With DFT-PBEsol, we obtain for Ca2BiAsO6 in Cmc21 a modulus of rigidity (Hill average) of 31.94 GPa, a Young's modulus (Voigt–Reuss–Hill average) of 83.50 GPa, a polycrystalline Poisson's ratio ν (Hill average) of 0.307, a polycrystalline longitudinal elastic wave velocity vl of 4.677 km s⁻¹, a polycrystalline transverse sound velocity of 2.466 km s⁻¹ and an elastic Debye temperature θD of 336.3 K.
Calculations on Ag1 Hg2 Li3 Se8 Si2 in P1 with DFT-HSE06 yield a theoretical band-gap energy of 1.85 eV.
Calculations on Sb_As (q = 0) (site 3 of 3) in As3 Ga7 P3 Sb1 in Cm (42-atom supercell, referenced to the pure elements) with DFT (LDA) (remark: doubtful: it includes the strain energy of another functional's geometry) yield an energy of formation of 0.61 eV.
With r²SCAN+rVV10, we obtain for Sn_Al (site 2 of 2) in Al2 As5 B1 Ga2 in R3m (1 out of 8) (remark: doubtful) an energy of substitution of 2.04 eV.
Calculations on Se_Sb in B1 O3 Sb1 Sr3 in P6₃/mmc (1 out of 6) with DFT-HSE06 (remark: doubtful: the k-points may have missed a band edge, or a crossing of bands) yield a theoretical highest occupied to lowest unoccupied eigenvalue gap of 0.044 eV.
Calculations on C14 Laves phase YbCd₂ (101̄0) (film thickness 10.2 Å) with DFT-r2SCAN yield a work function φ of 3.30 eV.
Calculations on Mo_Fe in Fe1 Hf5 Sb2 in C2/c (1 out of 4) with DFT-HSE06 (remark: doubtful: it includes the strain energy of another functional's geometry) yield an energy of substitution of -0.46 eV.
Calculations on Nb1 O16 Sc4 Ta3 in C2 with DFT-HSE06 yield a median optical transition energy of 9.203 eV.
Calculations on Ni_Si in Ir2 Si1 in Pnma (1 out of 8) with DFT-r2SCAN yield an energy of substitution of 2.09 eV.
With PET-MAD-S 1.6 (machine-learned potential), we obtain for Ca2 Ga1 Ir1 Rh1 in C2 a V/N of 20.4 A^3/atom.
With DFT-PBEsol, we obtain for pyrite-type iridium oxide an average DOS within approximately ±0.4 eV of the Fermi level of 0.612 states/eV per atom.
With r²SCAN+rVV10, we obtain for V_Se (q = 0) in Mg1 S5 Se1 Zn5 in P3m1 (48 atoms per supercell) a theoretical largest eigenvalue gap in the neighborhood of the Fermi level of 1.625 eV and a theoretical highest occupied to lowest unoccupied eigenvalue gap of 1.625 eV.
Calculations on K2MgZrSeS3 in Pm with DFT-PBEsol (remark: doubtful) yield an εs of 25.2.
Calculations on As1 Se5 Y6 (010) in C2/m (film thickness 18.1 Å) with WC yield a work function φ of 2.40 eV.
With SevenNet-0 (machine-learned potential), we obtain for Nb7 Rh6 in R3̄m a V/N of 16.5 A^3/atom.
With DFT-HSE06, we obtain for V_P (q = 0) in Ge1 Na1 P1 in P6₃mc (24 atoms per supercell) a theoretical largest eigenvalue gap in the neighborhood of the Fermi level of 0.320 eV and a theoretical highest occupied to lowest unoccupied eigenvalue gap of 0.000 eV.
Calculations on Ge5 S2 Se2 Te1 (010) in Cm (film thickness 5.9 Å) with DFT-HSE06 yield a theoretical band-gap energy of 0.92 eV.
Calculations on a freestanding sheet of Cr1 In1 S3 in Cmc2₁ (1L) with r²SCAN+rVV10 yield an average nearest-neighbor distance of 2.431 Å, a thickness excluding van der Waals radii of 6.532 Å, an a-axis lattice constant of 3.722 Å and a lattice parameter b of 6.159 Å.
With DFT-r2SCAN, we obtain for Be_Cu (5-fold site) in α-copper(II) orthovanadate (1 out of 6) (remark: doubtful) a net spin magnetization integrated over the cell of 5 μB.
With DFT-HSE06, we obtain for Se_Cl in Cl1 La5 Sn3 in P6₃/mcm (1 out of 4) an average DOS within approximately ±0.4 eV of the Fermi level of 0.606 states/eV per atom.
With PBEsol+DMFT, we obtain for delta-TiCu in P4/mmm a long-time d-shell moment in the paramagnet (maximum over sites) of 0.364 μB, a largest instantaneous d-electron local moment of 1.700 μB and a mass enhancement m*/m of 1.314.
With DFT-PBEsol, we obtain for a freestanding sheet of Mo4 S4 Se6 W1 (remark: doubtful) an E_vac − E_VBM of 5.66 eV.
With DFT-PBEsol, we obtain for V_Pd (q = 0) in Ga1 Mg1 Pd2 Sr1 in I4̄m2 (25 atoms per supercell) an average DOS within approximately ±0.4 eV of the Fermi level of 0.472 states/eV per atom.
With DFT-r2SCAN, we obtain for P_N (site 3 of 4) in C1 N4 Nb1 W4 in P3m1 (P doping level: 25%) an average DOS within approximately ±0.4 eV of the Fermi level of 0.450 states/eV per atom.